Task: estimate the RPA@r2SCAN result for delafossite CuGaO2 (space group R-3m).
Answer: heat of formation -1.58 eV atom⁻¹

Q: What does r2SCAN give for MgTaIrZn (space group F-43m)?
A: The heat of formation is -0.37 eV atom⁻¹.

Q: What does LDA give for YMoB4 (space group P6/mmm)?
A: The heat of formation is -0.60 eV atom⁻¹.

Task: estimate the r2SCAN result for YScPdPt (space group Amm2).
Answer: heat of formation -1.11 eV atom⁻¹

Q: What does HSE06 give for ScMnCo4 (space group F-43m)?
A: The heat of formation is -0.28 eV atom⁻¹.

Q: What does PBEsol give for Pb2AlTaO6 (space group Fm-3m)?
A: The heat of formation is -2.32 eV atom⁻¹.

Task: estimate the r2SCAN result for SrPt3Ga4 (space group P4/mmm).
Answer: heat of formation -0.79 eV atom⁻¹

Task: estimate the MACE-MPA-0 (machine-learned potential) result for Cu4Bi (space group I4/m).
Answer: heat of formation 0.20 eV atom⁻¹

Task: estimate the HSE06 result for Sr3Sc2Cu2O5Se2 (space group I4/mmm).
Answer: heat of formation -2.55 eV atom⁻¹

Task: estimate the PBEsol result for Lu2C3N6 (space group R32).
Answer: heat of formation -0.78 eV atom⁻¹

Q: What does BLYP give for LiLu2NbO6 (space group R3)?
A: The heat of formation is -3.32 eV atom⁻¹.

Task: estimate the HSE06 result for Rb2AuAgSe2 (space group C2/m) (remark: doubtful: it includes the strain energy of another functional's geometry).
Answer: heat of formation -0.80 eV atom⁻¹

Task: estimate the rev-vdW-DF2 result for Pb2SnCl6 (space group R-3m).
Answer: heat of formation -1.23 eV atom⁻¹

Task: estimate the MS2 result for InGa5Sb6 (space group R3) (remark: doubtful: it includes the strain energy of another functional's geometry).
Answer: heat of formation -0.11 eV atom⁻¹

Q: What does PET-OMat-S (machine-learned potential) give for YGa3N4 (space group R3m)?
A: The heat of formation is -0.63 eV atom⁻¹.

Q: What does r2SCAN give for MoNb2N3 (space group Cm)?
A: The heat of formation is -1.04 eV atom⁻¹.

Task: estimate the r2SCAN result for Ti4C2SbAs (space group P-6m2).
Answer: heat of formation -0.93 eV atom⁻¹

Q: What does r2SCAN give for LiGeP (space group P3m1)?
A: The heat of formation is -0.34 eV atom⁻¹.

Task: estimate the r2SCAN+D3(BJ) result for AlSe (space group R3m).
Answer: heat of formation -0.81 eV atom⁻¹

Task: estimate the PBEsol result for BaSrRhGe (space group R3m).
Answer: heat of formation -0.52 eV atom⁻¹

Q: What does HSE06 give for PbFI (space group P4/nmm)?
A: The heat of formation is -1.60 eV atom⁻¹.

Task: estimate the r2SCAN result for PbN3Cl (space group P21/m).
Answer: heat of formation -0.14 eV atom⁻¹

Task: estimate the HSE06 result for In2AlP2As (space group P-3m1) (remark: doubtful: it includes the strain energy of another functional's geometry).
Answer: heat of formation -0.12 eV atom⁻¹

Task: estimate the r2SCAN result for LiZrBi (space group P4/nmm).
Answer: heat of formation -0.40 eV atom⁻¹

Q: What does PBEsol give for LiRuCl6 (space group P-1)?
A: The heat of formation is -0.81 eV atom⁻¹.

Q: What does MS-B86bl give for TiNi (space group P4/nmm)?
A: The heat of formation is -0.29 eV atom⁻¹.
In experiments on TiNi (CsCl type, Pm-3m), the formation enthalpy is -15.9 kcal/mol (298 K).

Task: estimate the SevenNet-0 (machine-learned potential) result for Ba2NiAgN (space group P4/mmm).
Answer: heat of formation -0.38 eV atom⁻¹

Q: What does r2SCAN give for InGa3Sb2As2 (space group R3m)?
A: The heat of formation is -0.31 eV atom⁻¹.

Q: What does r2SCAN give for YRhPtAu (space group Pmmm)?
A: The heat of formation is -0.82 eV atom⁻¹.

Q: What does PBEsol give for SrCaLa2Pt8 (space group C2/m)?
A: The heat of formation is -0.80 eV atom⁻¹.

Q: What does LDA give for NbIrPb (space group F-43m)?
A: The heat of formation is -0.16 eV atom⁻¹.

Task: estimate the r2SCAN result for Ca2Pd3Sb (space group R-3m).
Answer: heat of formation -0.83 eV atom⁻¹